Calculated properties

| crystal | space group | functional | E_vac − E_VBM [eV] | measured |
|---|---|---|---|---|
| Rh2O3(II)-type indium(III) oxide(100) slab | - | r2SCAN meta-GGA | 5.97 | In2O3 (Ia-3): ionisation energy 8.15 eV |
| lanthanum scandate(101̄4) slab | R3̄c | r2SCAN meta-GGA | 6.02 | - |